DFT results

Task: estimate the r2SCAN result for Ca3SiO5 (Cm).
Answer: electron DOS effective mass 0.51 mₑ, conduction band effective density of states N_c at 300 K 9.3e+18 cm^-3, E_CB2 − E_CB1 1.15 eV, hole eff. mass 4.5 mₑ, m*_DOS,h 5.2 mₑ and effective density of states in the valence band at 300 K 2.9e+20 cm^-3

Q: What does r2SCAN give for Li₄CdO₃ (lithium cadmium oxide) (R3̄m, No. 166)?
A: The electron DOS effective mass is 0.62 mₑ, the conduction band effective density of states N_c at 300 K is 1.2e+19 cm^-3, the E_CB2 − E_CB1 is 3.24 eV, the hole eff. mass is 2.1 mₑ, the m*_DOS,h is 4.6 mₑ and the effective density of states in the valence band at 300 K is 2.5e+20 cm^-3.

Task: estimate the r2SCAN+rVV10 result for YbAg₃Cl₆ (ytterbium silver chloride) (P1̄, No. 2).
Answer: electron DOS effective mass 9.1 mₑ, conduction band effective density of states N_c at 300 K 6.9e+20 cm^-3, energy of the next same-spin conduction band above the lowest conduction band 3.25 eV, hole eff. mass 4.2 mₑ, m*_DOS,h 4.6 mₑ and effective density of states in the valence band at 300 K 2.5e+20 cm^-3

Task: estimate the r2SCAN result for GaBaIO₆ (P312, No. 149).
Answer: electron DOS effective mass 0.60 mₑ, conduction band effective density of states N_c at 300 K 1.2e+19 cm^-3, E_CB2 − E_CB1 3.42 eV, hole eff. mass 4.6 mₑ, m*_DOS,h 13 mₑ and effective density of states in the valence band at 300 K 1.2e+21 cm^-3

Q: What does r2SCAN+rVV10 give for C₇H₁₄O₆ (C2, No. 5)?
A: The electron DOS effective mass is 4.3 mₑ, the conduction band effective density of states N_c at 300 K is 2.3e+20 cm^-3, the E_CB2 − E_CB1 is 0.50 eV, the hole eff. mass is 38 mₑ, the m*_DOS,h is 21 mₑ and the effective density of states in the valence band at 300 K is 2.4e+21 cm^-3.

Q: What does r2SCAN+U give for GdMo₅O₈ (gadolinium molybdenum oxide) (P2₁/c, No. 14)?
A: The electron DOS effective mass is 7.6 mₑ, the conduction band effective density of states N_c at 300 K is 5.2e+20 cm^-3, the energy of the next same-spin conduction band above the lowest conduction band is 0.00 eV, the hole eff. mass is 4.4 mₑ, the m*_DOS,h is 4.9 mₑ and the effective density of states in the valence band at 300 K is 2.7e+20 cm^-3.

Q: What does r2SCAN give for Sn₃O₄ (tin oxide) (P4₂/mbc, No. 135)?
A: The electron DOS effective mass is 0.34 mₑ, the conduction band effective density of states N_c at 300 K is 5e+18 cm^-3, the E_CB2 − E_CB1 is 0.31 eV, the hole eff. mass is 1.5 mₑ, the m*_DOS,h is 3.0 mₑ and the effective density of states in the valence band at 300 K is 1.3e+20 cm^-3.

Task: estimate the r2SCAN result for Sc₆TeO₁₂ (R3̄, No. 148).
Answer: electron DOS effective mass 3.0 mₑ, conduction band effective density of states N_c at 300 K 1.3e+20 cm^-3, E_CB2 − E_CB1 0.69 eV, hole eff. mass 4.4 mₑ, m*_DOS,h 7.4 mₑ and effective density of states in the valence band at 300 K 5e+20 cm^-3

Q: What does r2SCAN+rVV10 give for black orthorhombic PbCsI₃?
A: The electron DOS effective mass is 0.44 mₑ, the conduction band effective density of states N_c at 300 K is 7.4e+18 cm^-3, the E_CB2 − E_CB1 is 0.00 eV, the hole eff. mass is 0.31 mₑ, the m*_DOS,h is 0.30 mₑ and the effective density of states in the valence band at 300 K is 4.1e+18 cm^-3.

Q: What does r2SCAN give for MgTe₃O₈ (C2/c, No. 15)?
A: The electron DOS effective mass is 0.53 mₑ, the conduction band effective density of states N_c at 300 K is 9.7e+18 cm^-3, the E_CB2 − E_CB1 is 0.06 eV, the hole eff. mass is 1.1 mₑ, the m*_DOS,h is 5.1 mₑ and the effective density of states in the valence band at 300 K is 2.9e+20 cm^-3.

Task: estimate the r2SCAN+U result for kieserite-type NiSeO₄·H₂O.
Answer: electron DOS effective mass 0.55 mₑ, conduction band effective density of states N_c at 300 K 1e+19 cm^-3, energy of the next same-spin conduction band above the lowest conduction band 0.37 eV, hole eff. mass 4.6 mₑ, m*_DOS,h 5.4 mₑ and effective density of states in the valence band at 300 K 3.1e+20 cm^-3

Q: What does r2SCAN+rVV10 give for Ce₄MnBr₅ (cerium manganese bromide) (C2/m, No. 12)?
A: The electron DOS effective mass is 5.4 mₑ, the conduction band effective density of states N_c at 300 K is 3.1e+20 cm^-3, the energy of the next same-spin conduction band above the lowest conduction band is 0.02 eV, the hole eff. mass is 7.1 mₑ, the m*_DOS,h is 7.6 mₑ and the effective density of states in the valence band at 300 K is 5.2e+20 cm^-3.

Task: estimate the r2SCAN+rVV10 result for C₁₅H₁₁N₅O (P1̄, No. 2).
Answer: electron DOS effective mass 7.6 mₑ, conduction band effective density of states N_c at 300 K 5.3e+20 cm^-3, E_CB2 − E_CB1 0.17 eV, hole eff. mass 3.0 mₑ, m*_DOS,h 4.4 mₑ and effective density of states in the valence band at 300 K 2.3e+20 cm^-3

Q: What does r2SCAN+rVV10 give for NH₄Be(NH₃)F₃·NH₃ (P2₁2₁2₁, No. 19)?
A: The electron DOS effective mass is 0.56 mₑ, the conduction band effective density of states N_c at 300 K is 1.1e+19 cm^-3, the E_CB2 − E_CB1 is 1.21 eV, the hole eff. mass is 17 mₑ, the m*_DOS,h is 15 mₑ and the effective density of states in the valence band at 300 K is 1.4e+21 cm^-3.

Q: What does r2SCAN+rVV10 give for C₂₄H₃₄O₆ (C2, No. 5)?
A: The electron DOS effective mass is 5.7 mₑ, the conduction band effective density of states N_c at 300 K is 3.4e+20 cm^-3, the E_CB2 − E_CB1 is 0.02 eV, the hole eff. mass is 35 mₑ, the m*_DOS,h is 17 mₑ and the effective density of states in the valence band at 300 K is 1.8e+21 cm^-3.

Q: What does r2SCAN give for NH₄PbCl₃ (R3, No. 146)?
A: The electron DOS effective mass is 0.93 mₑ, the conduction band effective density of states N_c at 300 K is 2.3e+19 cm^-3, the E_CB2 − E_CB1 is 0.53 eV, the hole eff. mass is 0.49 mₑ, the m*_DOS,h is 0.48 mₑ and the effective density of states in the valence band at 300 K is 8.4e+18 cm^-3.

Task: estimate the r2SCAN result for BaPdPtO₆ (barium palladium platinum oxide) (P312, No. 149).
Answer: electron DOS effective mass 4.2 mₑ, conduction band effective density of states N_c at 300 K 2.2e+20 cm^-3, energy of the next same-spin conduction band above the lowest conduction band 0.00 eV, hole eff. mass 7.6 mₑ, m*_DOS,h 12 mₑ and effective density of states in the valence band at 300 K 1e+21 cm^-3

Q: What does r2SCAN+U give for Ra4CoRe2O12 (R-3m)?
A: The electron DOS effective mass is 5.4 mₑ, the conduction band effective density of states N_c at 300 K is 3.1e+20 cm^-3, the energy of the next same-spin conduction band above the lowest conduction band is 0.05 eV, the energy distance to the bottom of the conduction band of opposite spin is 0.02 eV, the hole eff. mass is 3.2 mₑ and the m*_DOS,h is 5.6 mₑ.

Q: What does r2SCAN+U give for KBaUCl₆ (potassium barium uranium chloride) (P3̄1c, No. 163)?
A: The electron DOS effective mass is 6.8 mₑ, the conduction band effective density of states N_c at 300 K is 4.4e+20 cm^-3, the energy of the next same-spin conduction band above the lowest conduction band is 0.00 eV, the energy distance to the bottom of the conduction band of opposite spin is 0.31 eV, the m*_DOS,h is 36 mₑ and the effective density of states in the valence band at 300 K is 5.5e+21 cm^-3.

Task: estimate the r2SCAN+rVV10 result for C₁₂H₁₇N₃O₇ (P1̄, No. 2).
Answer: electron DOS effective mass 5.7 mₑ, conduction band effective density of states N_c at 300 K 3.4e+20 cm^-3, E_CB2 − E_CB1 0.12 eV, hole eff. mass 43 mₑ, m*_DOS,h 14 mₑ and effective density of states in the valence band at 300 K 1.3e+21 cm^-3

Task: estimate the r2SCAN result for CsCmO2 (P63/mmc).
Answer: electron DOS effective mass 1.1 mₑ, conduction band effective density of states N_c at 300 K 2.9e+19 cm^-3, energy of the next same-spin conduction band above the lowest conduction band 0.00 eV, hole eff. mass 7.2 mₑ, m*_DOS,h 12 mₑ and effective density of states in the valence band at 300 K 9.9e+20 cm^-3

Q: What does r2SCAN+rVV10 give for C₁₂H₁₄N₄O₄ (P1̄, No. 2)?
A: The electron DOS effective mass is 6.7 mₑ, the conduction band effective density of states N_c at 300 K is 4.4e+20 cm^-3, the E_CB2 − E_CB1 is 0.00 eV, the hole eff. mass is 9.2 mₑ, the m*_DOS,h is 9.1 mₑ and the effective density of states in the valence band at 300 K is 6.9e+20 cm^-3.

Task: estimate the r2SCAN+rVV10 result for RaGdAgTe₃ (radium gadolinium silver telluride) (Cmcm, No. 63).
Answer: electron DOS effective mass 0.79 mₑ, conduction band effective density of states N_c at 300 K 1.7e+19 cm^-3, energy of the next same-spin conduction band above the lowest conduction band 0.35 eV, hole eff. mass 0.49 mₑ, m*_DOS,h 0.54 mₑ and effective density of states in the valence band at 300 K 1e+19 cm^-3

Task: estimate the r2SCAN+rVV10 result for BaSiAs₂ (I4̄2d, No. 122).
Answer: electron DOS effective mass 0.46 mₑ, conduction band effective density of states N_c at 300 K 7.8e+18 cm^-3, E_CB2 − E_CB1 1.10 eV, hole eff. mass 0.41 mₑ, m*_DOS,h 0.43 mₑ and effective density of states in the valence band at 300 K 7e+18 cm^-3